Sc8Te(10-10) (space group P-62m), thickness t = 21.7 Å
functional: HSE03
calculated band gap E_g: 0.0 eV

Pt5Ag (space group P4/mmm)
functional: PET-MAD-S 1.6 (machine-learned potential)
volume per atom: 16 Å³ per atom

Ti2CoAl (space group R3m)
functional: PBEsol
remark: without LO-TO splitting
highest phonon wavenumber at q = 0 (without LO–TO splitting): 312 cm-1

Cu6Ag4ZnCd (space group Amm2)
functional: r2SCAN
average distance between Cd and its 12 nearest neighbours: 2.745 Å

Ta2RuPt (space group I4/mmm), (100) surface, 8.1 Å film
functional: HISS+SOC
calculated band gap E_g: 0.0 eV

ordered NiSi0.125Ge0.875 (space group R3)
functional: r2SCAN
volume per atom: 13 Å³ per atom

AgMnSe2 (space group P-3m1)
functional: r2SCAN
lattice constant a: 3.819 Å
lattice parameter c: 6.429 Å

CrWN2(11-20) (space group R3m), thickness t = 4.3 Å
functional: PBEsol
remark: not the ground state
work function Φ: 4.4 eV

ordered Sn0.25Ge0.625Si0.125 (space group Cm), neutral Si-on-Sn antisite (next to 1 Ge, 2 Si and 1 Sn), 32-atom supercell, elemental reference states
functional: PBEsol
remark: doubtful: it relaxed to a cell whose proportions differ from the given one's by over 8%
defect formation enthalpy ΔH_f: -0.1 eV

CaAgAu3P2 (space group Amm2)
functional: PBEsol
D(E) averaged from about 0.4 eV below to about 0.4 eV above E_F: 0.203 states/eV per atom

Ge7Si5 (space group Pm)
functional: HSE06
calculated largest energy gap near the Fermi level: 0.993 eV
calculated highest occupied to lowest unoccupied eigenvalue gap: 0.993 eV

Ti5ZnSb2(101) (space group I4/mcm), thickness t = 11.4 Å
functional: r²SCAN+SOC
work function Φ: 3.8 eV

Sr3Zn2Al7 (space group C2/m)
functional: optPBE-vdW
D(E) averaged from about 0.4 eV below to about 0.4 eV above E_F: 0.371 states/eV per atom

CrAsSe(001) (space group P213), thickness t = 6.0 Å
functional: HSE06
net spin moment: 1.0 μB per atom

Sr2MgAg4Ga3 (space group P-4m2), neutral Mg-on-Ag antisite (site 1 of 3), 30-atom supercell, elemental reference states
functional: PBEsol
defect formation enthalpy ΔH_f: 0.1 eV

Ag2PdO2(110) (space group C2/m), thickness t = 11.3 Å
functional: r²SCAN+rVV10
ionization potential: 5.6 eV

Mn2FePdNi2(110) (space group P4mm), thickness t = 7.7 Å
functional: BEEF-vdW
calculated band gap E_g: 0.0 eV

BaCa3Al8 (space group Cm), neutral Ca interstitial, 36-atom cell, from the pure elements
functional: optPBE-vdW
remark: doubtful: it includes the strain energy of another functional's geometry
defect formation enthalpy ΔH_f: 3.7 eV

Pt2NiAgAl6(11-20) (space group P3m1), thickness t = 6.3 Å
functional: HSE06
D(E) averaged from about 0.2 eV below to about 0.2 eV above E_F: 0.326 states/eV per atom

antiperovskite Fe3NiN, substitutional Pd on the Ni site, sublattice concentration 1/8
functional: r2SCAN
D(E) averaged from about 0.4 eV below to about 0.4 eV above E_F: 0.729 states/eV per atom
electron spin polarization in an energy window around E_F: -76.56 %
total spin magnetic moment of the cell: 70.68 μ_B
highest spin magnetic moment among all atomic sites: 2.714 μ_B

Rh3NiAl4 (space group P4/mmm), substitutional Cu on the Rh site (14-fold site), sublattice concentration 1/12
functional: r2SCAN
D(E) averaged from about 0.4 eV below to about 0.4 eV above E_F: 0.337 states/eV per atom

ZnBi2MnO6 (space group R3)
functional: r2SCAN
highest spin magnetic moment among all atomic sites: 2.621 μ_B

Zr4SnC2Se (space group P-6m2), neutral Zr vacancy defect (site 2 of 2), 32-atom supercell, elemental reference states
functional: PBEsol
remark: doubtful
defect formation enthalpy ΔH_f: 4.9 eV

Hf4BN3 (space group Pm-3m), neutral Hf vacancy defect (next to 6 N), 32-site supercell
functional: LDA
D(E) averaged from about 0.4 eV below to about 0.4 eV above E_F: 0.211 states/eV per atom